beta-trisilicon tetranitride, Au atom occupying a Si lattice site
functional: DD-RSH-CAM
closest gold–nitrogen distance, charge state -1: 2.01 Å
displacement of Au from the lattice site in charge state -1: 0.23 Å
closest gold–nitrogen distance, charge state -2: 2.05 Å
displacement of Au from the lattice site in charge state -2: 0.15 Å
closest gold–nitrogen distance, charge state -3: 2.01 Å
displacement of Au from the lattice site in charge state -3: 0.58 Å